AgSnSe<sub>2</sub> [No. 166], Cl incorporated on the Se sublattice, substitution level 1/14 by DFT-PBE => substitution energy -0.49 eV
CuGaSTe [No. 24], Cl incorporated on the S sublattice, substitution level 1/8 by PET-OMat-S+D3(BJ) (machine-learned potential) => substitution energy 0.64 eV